DFT results

Calculations on rhombohedral tetraarsenic trisulfide (As<sub>4</sub>S<sub>3</sub>) (R-3m, #166) (at 1.5 GPa) with HSE06+D3(BJ) yield a computed band gap E<sub>g</sub> of 0.00 eV. With DFT-PBEsol, we obtain for Pb2SrS3 (P-3m1) (on the lattice of Ba2SrS3) a computed band gap E<sub>g</sub> of 1.22 eV.